First-principles data

compound; symmetry; theory; net magnetic moment μ [μB/atom]
GaPtY; #189; r²SCAN; 0.00